First-principles data

polar orthorhombic (Pca21) HfO2 with La on 6.25% of the cation sites and P on 6.25% of the cation sites, stress-free, one quasi-random Hf28La2P2O64 cell, single domain, axis 1 the long one and 3 along the polarization as counted from fluorite | DFT-r2SCAN (remark: not checked against measurements) | elastic modulus C11 206 GPa | elastic modulus C22 311 GPa | elastic modulus C33 325 GPa | elastic modulus C23 116 GPa | elastic modulus C13 80 GPa | elastic modulus C12 92 GPa
Ge$_{4}$Se$_{3}$S (P-1), $\mathrm{Sn_{S}}$, an ordered alloy | DFT-HSE06 | nearest-neighbour distance d$_{NN}$ of Sn (neighbour: Ge), charge +4 2.70 Å | Sn off-site displacement, q = +4 1.79 Å | nearest-neighbour distance d$_{NN}$ of Sn (neighbour: Ge), charge +2 2.68 Å | Sn off-site displacement, q = +2 0.65 Å | nearest-neighbour distance d$_{NN}$ of Sn (neighbour: Ge), charge 0 2.69 Å | Sn off-site displacement, q = 0 0.12 Å
clean Al(111) surface, C atom (in C8H13Pt; bonded to 3 C and Pt) of the adsorbed product of the step Pt(MeCp)Me3 → Pt(MeCp)Me2* + Me*, coverage 0.91 per nm² | PBEsol ΔSCF on r2SCAN+rVV10 geometries (remark: its lab check passed, but had no case like this; the product may have lower forms; a charge-transfer final state, so the main line may lie higher) | C 1s binding energy (referenced to the Fermi level, calibrated to one measured line) 285.13 eV
SiH$_{3}$SiH$_{2}$ on the Co/Si-terminated (100) facet of CoSi after preadsorption of 1.9 Cp rings per nm², 1.56 nm² cell | RPBE//rev-vdW-DF2 (remark: the same calculation in rev-vdW-DF2 missed its lab check on clean surfaces; the clean surface's cell may differ in width) | E$_{ads}$ − E$_{ads}$(clean surface), positive if weaker 0.14 eV
Ru (P6$_{3}$/mmc), cleavage through a sheet of Cr on Ru sites in the (0001) plane, 3.95 Cr per nm² or 1 per 4 primitive cells of the plane, neutral cell, cut between atomic planes 2.13 Å apart | PBEsol on rescaled r2SCAN geometries (remark: not checked against measurements; may be of another magnetic state) | change in unrelaxed cleavage energy per Cr atom with respect to the pristine crystal 0.14 eV | ideal cleavage strength (rigid separation, estimated at the opening where the r2SCAN stress peaks) 42.1 GPa | relative change in peak traction compared with the pure crystal, estimated at the r2SCAN peak opening 0.0 %
α-cristobalite SiO$_{2}$(101) surface with a single-silanol density of 4.9 nm⁻², reaction O-Fe(iPr-amd)* + H2O → O-Fe(OH)* + HiPr-amd (co-reactant's ligand exchange; following O-H* + Fe(iPr-amd)2 → O-Fe(iPr-amd)* + HiPr-amd; the grafted Fe is bonded to one O and one OH of the surface; iPr-amd = N,N'-diisopropylacetamidinato), 1.63 nm² cell | rev-vdW-DF2//r2SCAN+rVV10 (remark: not checked against measurements) | E$_{ads}$ of the unreacted molecule (negative = bound) -0.72 eV | overall reaction energy, from separated reactants to separated products 0.57 eV | reaction energy ΔE, separated reactants → separated products, at the most favorable site found 0.28 eV | energy change from separated reactants to products still adsorbed on the surface -1.09 eV | energy required to desorb the gaseous product 1.66 eV
initially unpassivated silicon (111), 2×2 adatom model with rest atoms, after adsorbing 3.9 bromine atoms per nm², reaction 1/2 Br2(g) → Br(surface), 1.53 nm² cell | rev-vdW-DF2//r2SCAN+rVV10 (remark: r2SCAN+rVV10 missed its lab check on metals) | ΔE$_{r}$ averaged over coverage from 0 to this value -2.21 eV | mean reaction energy between 2.6 nm⁻² and this coverage -2.21 eV
abstraction by H in the gas phase, Al(CH$_{3}$CH(CH$_{3}$)O)(CH$_{3}$)$_{2}$ + H → Al(CH$_{3}$C(CH$_{3}$)O)(CH$_{3}$)$_{2}$ + H$_{2}$ | transition-state theory with Eckart tunneling on ωB97M-V//ωB97X-D3(BJ) | log10 of the high-pressure-limit rate constant (cm³ molecule⁻¹ s⁻¹) at 100 °C -14.6 | log10 of the high-pressure-limit rate constant (cm³ molecule⁻¹ s⁻¹) at 200 °C -13.9 | log10 of the high-pressure-limit rate constant (cm³ molecule⁻¹ s⁻¹) at 300 °C -13.4 | log10 of the high-pressure-limit rate constant (cm³ molecule⁻¹ s⁻¹) at 400 °C -13.1
amorphous HfO2 on monolayer WSe2, added F atom (bonded to 3 W at 2.17 to 2.22 Å; 2.3 Å into the monolayer WSe2 from the interface) at a Se vacancy with added 2 F (charge 0; 1.3 Å into the monolayer WSe2 from the interface) in a stack | HSE06 on HSE06+D3(BJ) geometries (remark: one small model of the interface) | ground-state intrinsic atomic orbital charge q$_{IAO}$ of F -0.45 e
product complex of the gas-phase ligand exchange Co(Me-amd)2 + Al(CH3)3 → Co(Me-amd)(CH3) + Al(Me-amd)(CH3)2, quartet; Me-amd: N,N'-dimethylacetamidinate | PBE0-D3(BJ)//ωB97X-D3(BJ) (remark: not checked against measurements) | enthalpy change from the free reactants at 298 K -164.8 kJ mol⁻¹
ZnO(0001) (wurtzite, hydroxylated, bridging OH 5.6/nm²), band of the Zn-O stretch of O bonded to Mo and Zn (2 modes per cell) at the reacting site after the step O-H* + MoO2Cl2 → O-MoO2Cl* + HCl, 1.1 nm² cell | DFT-PBEsol (remark: not checked against measurements; the slab has an unscreened polarization field; the product may have lower forms; rough, from few k-points) | sum of the two in-plane components of the infrared intensity per cell 29 km/mol
elementary step CH$_{3}$CH$_{2}$CH$_{2}$C* → CH$_{3}$CH$_{2}$CHC* + H* at the Co/Si-terminated (110) surface of CoSi$_{2}$ | optB88-vdW//rev-vdW-DF2 (remark: not checked against measurements) | surface reaction energy ΔE, each adsorbate in its own cell 0.27 eV
HfZrO$_{4}$ (Pc), ($\mathrm{H_{i}}$ + $\mathrm{Si_{Hf}}$) complex, polar orthorhombic phase, Hf and Zr in alternate (001) planes, charge 0, spin 1/2, about C1 symmetry, nucleus: H with 1 O at 1.00 Å, part of the defect, 1.89 Å from the atom with the most spin | PBEsol on HSE06 geometries (remark: this charge is never the stable one) | A$_{iso}$(¹H) 17.9 MHz | axial component b of the ¹H hyperfine tensor (with A∥ = a + 2b) 31.8 MHz | net spin within the atom's Voronoi cell 0.209 electrons
Al(N(CH3)2)3 adsorbed on Al/Ni-terminated NiAl(110) precovered with 2.4 acac per nm², 1.64 nm² cell, acac: acetylacetonate | r2SCAN+rVV10//rev-vdW-DF2 (remark: the same calculation in rev-vdW-DF2 missed its lab check on clean surfaces) | adsorption energy E$_{ads}$ (negative = bound) -0.98 eV | E$_{ads}$ − E$_{ads}$(clean surface), positive if weaker 1.78 eV
gaseous Mg(dmap), name: (1-dimethylamino-2-propoxo)magnesium | ωB97M-V//ωB97X-D3(BJ) (remark: not checked against measurements) | IE_ad 5.73 eV
bare anatase TiO2(101), C atom (bonded to 3 H and S) of intact adsorbed MeSH, coverage 0.86 per nm² | PBEsol ΔSCF on r2SCAN+rVV10 geometries (remark: its lab check passed, but had no case like this) | E$_{B}$(C 1s) (adsorbate-free surface E$_{vac}$ = 0, calibrated to one experimental line) 291.01 eV
nitrogen diffusion along the Σ11 (113)[1-10] symmetric tilt grain boundary in face-centered cubic copper | DFT-PBEsol (remark: the same calculation in r2SCAN missed its lab check) | E$_{m}$(N_i) along [1-10] 1.01 eV | E$_{m}$(N_i) along [33-2] 1.26 eV
diamond(100)(2×1) with a single H on every dimer atom, etch step (*C)2(*CH)CH + H2O(g) → (*C)(*CH)CH(OH) + *CH (H2O breaking the C-C back bond), 1.01 nm² cell | transition-state theory on HSE06-D3(BJ)//r2SCAN+rVV10 with a CCSD(T) cluster correction (remark: r2SCAN+rVV10 missed its lab check on barriers) | log₁₀[r(1 Torr, 25 °C)/s⁻¹] for reaction from the gas phase (r per free site) -89.3 | log₁₀[r(1 Torr, 250 °C)/s⁻¹] for reaction from the gas phase (r per free site) -49.6 | log₁₀[r(1 Torr, 600 °C)/s⁻¹] for reaction from the gas phase (r per free site) -28.4 | log10 of the rate constant in s⁻¹ for reaction from the adsorbed state at 25 °C -83.0
β-Ga$_{2}$O$_{3}$ (010) surface without adsorbates, Cl atom (bonded to Hf; Cl-Hf 2.31 Å) of intact adsorbed HfCl4, coverage 0.73 per nm² | HSE06 ΔSCF on r2SCAN+rVV10 geometries (remark: its lab check passed, but had no case like this; the surface is metastable, as it has a lower form; at best metastable, as a reacted form is lower; a bond of the surface opens) | E$_{B}$(Cl 2p3/2) (adsorbate-free surface E$_{vac}$ = 0, calibrated to one experimental line) 204.56 eV
hexagonal La2O3 (P-3m1), Hf on La's site next to interstitial O, charge -1, C3 but nearly C3v symmetry, local vibrational mode: the highest of 4, an asymmetric Hf-O-O stretch | HSE06 at r2SCAN's lattice (remark: its lab check passed, but had no case like this; the structure may be metastable in r2SCAN) | harmonic wavenumber 751 cm^-1
Zn on Al's site near the interface of amorphous Al2O3 on amorphous In3GaZn2O8, 2.3 Å into the amorphous Al2O3 from interface 2, at a site bonded to 4 O | DFT-r2SCAN (remark: one site in one model; one charge is only metastable; the glass itself may hold the carrier; the same calculation in HSE06 missed its lab check) | (0/-1) charge transition level above the a-In$_{3}$GaZn$_{2}$O$_{8}$ VBM -0.53 eV
Ga-Zn-O in the amorphous phase (Ga:Zn at. ratio 2:1), O atom (neighbours Ga at 1.84 Å (which has 4 O), Ga at 1.87 Å (4 O), Zn at 1.99 Å (3 O); 3.4 Å from the defect) at an O vacancy (charge +1; the missing O was bonded to 2 Ga and 2 Zn; nearest metals Zn at 1.8 Å, Zn at 1.8 Å, Ga at 2.1 Å, Ga at 2.4 Å and Ga at 3.5 Å) | DFT-r2SCAN (remark: not checked against measurements; a learned potential made the glass; this form is never the stable one in HSE06) | ¹⁷O isotropic hyperfine coupling constant -47.8 MHz | smallest-magnitude ¹⁷O A-tensor principal component -40.3 MHz | principal value of A(¹⁷O) with the second-largest magnitude -40.6 MHz | largest-magnitude principal value of the ¹⁷O hyperfine tensor -62.3 MHz
Σ3 (112)[1-10] symmetric tilt grain-boundary diffusion of interstitial O in CsCl-type IrAl | DFT-PBEsol (remark: not checked against measurements) | point-defect segregation energy from bulk IrAl (negative if exothermic) -1.64 eV
amorphous SiBCN (hydrogen content 8 at.%, cell composition Si$_{28}$B$_{24}$N$_{54}$C$_{8}$H$_{10}$), reaction B-C + CH3OH → B-OCH3 + H-C of one molecule with one B-C bond, at one 1.55 Å bond picked as typical, with the attacked B bonded to 2 N and 1 C, and the leaving C to 2 B and 2 Si at angles of 99°, 111° and 118° to the bond | r2SCAN on r2SCAN+rVV10 geometries (remark: barely checked against measurements; the glass is a bond-switching model; this glass's gap and easiest reactions may be those of defects; probably about 0.2 eV too low, to judge by coupled cluster on molecules) | E(TS) − E(free molecule) − E(empty glass) 2.11 eV | transition-state energy above the molecule's lowest state beside the bond 2.45 eV
β-Si3N4(0001) with 6.0 NH2 and 6.0 NH per nm², band of the symmetric N-H stretch of hydrogen-bonded NH2 bonded to Si (one mode per cell) at the reacting site before the step N-MoF5* + N2H4 → N-MoF4(NHNH2)* + HF (earlier: MoF6 binds at N-H and loses F as HF; one surface proton had also moved), 1.5 nm² cell | r2SCAN+rVV10 | hydrogen-bond length from H to F or N 2.38 Å
reaction Ir(cod)(Cp)* → Ir(Cp)* + cod* on Ir(211) precovered with 5.5 H per nm², 1.82 nm² cell, cod: 1,5-cyclooctadiene | harmonic transition-state theory on optB88-vdW//rev-vdW-DF2 (remark: the same calculation in rev-vdW-DF2 missed its lab check on clean surfaces' barriers; an adsorbate's ring lies on the surface, and has nearly left its metal; the barrier may be far too high, as the path may not begin at the reactant's lowest pose; DFT didn't follow the whole path; may be too fast, as any rise to the separated fragments isn't counted) | lg(k$_{fwd}$/s⁻¹) at 200 °C 1.4 | lg(k$_{fwd}$/s⁻¹) at 300 °C 4.0 | lg(k$_{fwd}$/s⁻¹) at 400 °C 5.8
Ga-Zn-O in the amorphous phase (Ga:Zn at. ratio 1:1), O atom (bonded to 1 Ga and 3 Zn; 2.84 Å from the defect) at an O vacancy (charge 0; the missing O was bonded to 1 Ga and 2 Zn; nearest metals Ga at 1.5 Å, Zn at 1.8 Å, Zn at 2.1 Å, Ga at 2.8 Å and Ga at 3.3 Å) | DFT-r2SCAN (remark: not checked against measurements; a learned potential made the glass; with the core hole its sign may differ) | initial-state contribution to the O 1s binding energy shift from the average over O atoms in the defect-free film 0.61 eV | defect-induced initial-state shift in the O 1s binding energy of the same atom 0.27 eV
free-standing (100) slab of polar orthorhombic (Pca21) HfO$_{2}$ with 6 cation layers, polar axis c, 1×2 cell, bare, doped with 1 N for O and 1 F for O per 51 Å² cell, dopants in the middle layers | PBEsol on r2SCAN+rVV10 geometries (remark: not checked against measurements; the doped film is only metastable) | E$_{sol}$(N), HF and NH$_{3}$ consumed, H$_{2}$O released 1.904 eV per N | absolute change on doping in the vacuum-level difference between the two faces 0.10 eV
gas-phase dissociation TeCl(OtBu) → Te(OtBu) + Cl | CCSD(T)//ωB97X-D3(BJ) (remark: not checked against measurements) | bond dissociation energy (BDE) at 0 K 2.73 eV
amorphous InGaZnO4 with 6.9 OH per nm², band of the antisymmetric N-C stretch of CH2 bonded to C and N (mixed with the rock of CH3 bonded to C; one mode per cell) at the reacting site before the step O-H* + O-SiH2(NEt2)* → (O)2SiH2* + HNEt2 (earlier: SiH2(NEt2)2 binds at O-H and loses NEt2 as HNEt2), 1.2 nm² cell | r2SCAN+rVV10 (remark: one small patch, and a learned potential made the glass) | mean length of the bonds involved in the stretch 1.472 Å | longitudinal Cartesian force constant between the bonded atoms 17.4 eV/Å² | relative contribution of the named vibration to the band 44 %
tetragonal SrTiO3 (I4/mcm), Ag on Ti's site, charge -2, spin 1/2, about Ci symmetry, nucleus: Sr with 12 O at 2.54 to 3.13 Å, 3.41 Å from the atom with the most spin, mean of 4 alike | r2SCAN on HSE06 geometries (remark: some of the distortion may be the host's own) | nuclear quadrupole coupling constant of ⁸⁷Sr -18.5 MHz | net spin within the atom's Voronoi cell -0.001 electrons
hafnon (HfSiO$_{4}$), ($\mathrm{Va_{Hf}}$ + $\mathrm{Ti_{Hf}}$) complex, charge -1, spin 1/2, about C1 symmetry, nucleus: Si with 4 O at 1.61 to 1.69 Å, 1.69 Å from the atom with the most spin | PBEsol on HSE06 geometries (remark: this charge is never the stable one; the isotropic part lacks core polarization) | A$_{iso}$(²⁹Si) 27.2 MHz | ²⁹Si anisotropic hyperfine parameter b (with A∥ = a + 2b) -0.74 MHz